Simulation summary

## pristine Ti(0001), ordered monolayer of the carboxylic acid C13H26O2 (R-COOH → RCOO* + ½ H2, R = dodecyl)
r2SCAN+rVV10 on rev-vdW-DF2 geometries results
remark: this kind of calculation missed its lab check; r2SCAN+rVV10's magnetism here may be an artefact; at one density or more, a carboxylate has bent over, and binds through its carbon too; at one density or more, without spin, though the layer may be magnetic
surface coverage that minimizes the energy per molecule (out of 3.85, 4.49 and 5.39): 4.49 molecules/nm²

## pristine TiN(100), ordered monolayer of the phosphonic acid C12H24F3O3P (R-PO(OH)2 → RPO3H* + ½ H2, R = 12,12,12-trifluorododecyl)
BEEF-vdW on rev-vdW-DF2 geometries results
remark: this kind of calculation missed its lab check
surface coverage that minimizes the energy per molecule (out of 3.2, 3.74 and 4.48): 3.20 molecules/nm²